| formula | symmetry | system | method | remark | substitution energy [eV] |
|---|---|---|---|---|---|
| spinel ZnGa2O4 | Fd-3m | Be substituting for Zn, 1 in 4 | DFT (r2SCAN) | - | -1.4 |
| L10 NiPt | - | Ga-for-Pt substitution (GaPt), 1 in 16 | BEEF-vdW | doubtful: it includes the strain energy of another functional's geometry | -0.9 |